compound; symmetry; theory; result
Ag₃Na₂Cl₈; C2/m; r2SCAN+rVV10; "Na-site Vzz -0.42 ×10²¹ V/m²; EFG asymmetry (Na) 0.08; magnitude of e²qQ/h at the Na site 1.05 MHz; highest Na NQR frequency 0.526 MHz"
In₃AuPt₂Sc₃; P-62m; r2SCAN; "position of the reflectivity dip 450 nm; reflectance R(λ_dip) 46 %"
MnMgLa₂O₆; R-3; r2SCAN+U; "average QTAIM charge of La 2.15 e; average QTAIM charge of Mg 1.75 e; average QTAIM charge of Mn 2.00 e; average QTAIM charge of O -1.34 e"
Mn; Cmcm; r2SCAN; "Re(ε) at 633 nm 3.2; imaginary part of the dielectric function at 633 nm 11"